At the PW91 level, cubic Mn$_{3}$Si [Pm$\bar{3}$m] shows a magnetic moment of 1.31 μ_B/atom.

At the PBEsol level, trigonal SrPb$_{2}$Si$_{2}$ [P$\bar{3}$m1] (lattice fixed to that of SrAl$_{2}$Si$_{2}$) shows an average DOS within approximately ±0.2 eV of the Fermi level of 0.477 states/eV per atom, an orientationally averaged unscreened plasma frequency of 4.891 eV, a product of resistivity and electron mean free path, averaged over directions of 14.71 10⁻¹⁶ Ω m² and a basal-plane ρλ of 20.59 10⁻¹⁶ Ω m².